Calculated properties

HSE06 gives SrZnIn in #12 a cell volume per atom of 27.2 Å^3/atom.

HSE06 gives Ga2AlP3 in #156 a cell volume per atom of 20.5 Å^3/atom.

HSE12 gives ordered MgAl1.5In1.5 in #21 a cell volume per atom of 21.0 Å^3/atom.

r2SCAN predicts that CaCuSiGe2 in I4mm has a cell volume per atom of 18.2 Å^3/atom.

r2SCAN gives ScIn2AlN4 in Amm2 a cell volume per atom of 13.9 Å^3/atom.

PBEsol gives HfNb2Mo5 in #139 a cell volume per atom of 16.3 Å^3/atom.

HSE06 predicts that thortveitite-type scandium pyrogermanate in #12 has a cell volume per atom of 12.5 Å^3/atom.

PBEsol predicts that SrZn3Ga in #107 has a cell volume per atom of 19.6 Å^3/atom.

PBEsol gives sodium auride (NaAu) in #225 a cell volume per atom of 25.4 Å^3/atom.

MS2 gives BaMgAl3 in #22 a cell volume per atom of 24.7 Å^3/atom.

r2SCAN gives CaCdOSe in #186 a cell volume per atom of 21.0 Å^3/atom.

PBEsol gives CsLi2BiBr6 in #148 (-0.5% (10-10) biaxial strain) a cell volume per atom of 35.5 Å^3/atom.